DFT results

## cassiterite (SnO2), complex of the hydrogen interstitial and gallium at the tin position (H_i–Ga_Sn), charge 0, Cs symmetry, local vibrational mode: the 3rd highest of 4, a bend or wag of H across its bond to O
HSE06 at r2SCAN's lattice results
ω_harm: 881 cm-1

## zincblende GaAs, migration of the silicon interstitial, path: the lowest for long-range travel, charge 0
HSE06 hybrid DFT results
remark: a rival form or path lies close; the same calculation in r2SCAN missed its lab check
lowest principal component of the activation elastic dipole tensor, transition state minus the orientation average of the ground state (positive if the crystal expands): -3.1 eV
second-largest eigenvalue of the migration dipole tensor P_sad − ⟨Pgs⟩, ground state averaged over its orientations, positive sign for dilation: -2.2 eV
ΔP_max, largest principal elastic dipole of the transition state after subtracting the orientation-averaged ground-state dipole (positive for dilatation of the crystal): 2.0 eV

## amorphous In-Ga-Zn-O (In:Ga:Zn = 1:4:1), In atom (bonded to 5 O and 1 H; to 6 O without the defect; 2.02 Å from the defect) at an O vacancy holding one H (charge -1; as H on metal; the missing O was bonded to 1 In, 1 Ga and 1 Zn; nearest metals Ga at 1.7 Å, In at 2.0 Å, Zn at 2.2 Å, Ga at 3.2 Å and Ga at 3.7 Å)
r2SCAN meta-GGA results
remark: such values missed their lab check, which had only other elements; a learned potential made the glass; metals trap two of the electrons, and in HSE06 such forms are almost never as stable as charge +1
¹¹⁵In NMR quadrupolar coupling parameter C_Q: -185 MHz
EFG tensor asymmetry: 0.36

## rutile GeO2 (P42/mnm), Zn on Ge's site, charge -1, spin 1/2, about D2h symmetry, nucleus: O with 2 Ge at 1.80 Å and 1 Zn at 2.02 Å, 2.02 Å from the atom with the most spin, mean of 2 alike
HSE06 hybrid DFT results
isotropic ¹⁷O hyperfine constant A_iso: 7.11 MHz
anisotropic ¹⁷O hyperfine coupling constant b (A∥ = a + 2b): 0.14 MHz
¹⁷O quadrupole coupling constant: 7.01 MHz
asymmetry parameter of the electric-field-gradient (EFG) tensor: 0.70
net spin within the atom's Voronoi cell: -0.004 electrons
net s-electron spin within the atom's projector augmented-wave sphere: -0.001 electrons